r2SCAN+rVV10 predicts that barium silver thorium selenide (Ba₂Ag₂ThSe₅) (C2/m, No. 12) has a mean on site force constant (Ag) of 59 N/m, a mean on site force constant (Ba) of 60 N/m, a mean on site force constant (Th) of 153 N/m and a mean on site force constant (Se) of 90 N/m. r2SCAN meta-GGA predicts that scandium tin oxide (Sc₃SnO) (P4/mbm, No. 127) has a mean on site force constant (Sc) of 123 N/m, a mean on site force constant (Sn) of 123 N/m and a mean on site force constant (O) of 117 N/m. r2SCAN meta-GGA predicts that FeAsP (Pmn21) has a mean on site force constant (Fe) of 293 N/m, a mean on site force constant (As) of 217 N/m and a mean on site force constant (P) of 230 N/m. r2SCAN meta-GGA gives gallium titanium oxide (Ga₂Ti₂O₇) (P2₁/c, No. 14) a mean on site force constant (Ga) of 298 N/m, a mean on site force constant (Ti) of 533 N/m and a mean on site force constant (O) of 246 N/m. r2SCAN meta-GGA gives HfZr2Ni4Sb4 (I-42m) a mean on site force constant (Hf) of 194 N/m, a mean on site force constant (Zr) of 202 N/m, a mean on site force constant (Ni) of 143 N/m and a mean on site force constant (Sb) of 169 N/m. r2SCAN meta-GGA predicts that calcium lanthanum silver fluoride (CaLaAgF₆) (P3, No. 143) has a mean on site force constant (Ag) of 60 N/m, a mean on site force constant (Ca) of 111 N/m, a mean on site force constant (La) of 243 N/m and a mean on site force constant (F) of 81 N/m. r2SCAN+rVV10 predicts that C₄H₆O₆Zn (P2₁/c, No. 14) has a mean on site force constant (Zn) of 158 N/m, a mean on site force constant (H) of 224 N/m, a mean on site force constant (C) of 839 N/m and a mean on site force constant (O) of 454 N/m. r2SCAN meta-GGA predicts that the Mg-Rh compound Mg₂Rh (I4/mmm, No. 139) has a mean on site force constant (Mg) of 93 N/m and a mean on site force constant (Rh) of 127 N/m. r2SCAN meta-GGA gives ZnV2O6 (P-1) a mean on site force constant (Zn) of 140 N/m, a mean on site force constant (V) of 639 N/m and a mean on site force constant (O) of 251 N/m. r2SCAN meta-GGA predicts that BaCdP₂O₇ (P1̄, No. 2) has a mean on site force constant (Ba) of 96 N/m, a mean on site force constant (Cd) of 138 N/m, a mean on site force constant (P) of 999 N/m and a mean on site force constant (O) of 341 N/m. r2SCAN meta-GGA predicts that cesium potassium palladium fluoride (CsK₂PdF₅) (P4/mbm, No. 127) has a mean on site force constant (Cs) of 35 N/m, a mean on site force constant (K) of 45 N/m, a mean on site force constant (Pd) of 417 N/m and a mean on site force constant (F) of 97 N/m. r2SCAN+rVV10 predicts that barium lanthanum copper telluride (BaLaCuTe₃) (Pnma, No. 62) has a mean on site force constant (Ba) of 55 N/m, a mean on site force constant (La) of 104 N/m, a mean on site force constant (Cu) of 39 N/m and a mean on site force constant (Te) of 83 N/m.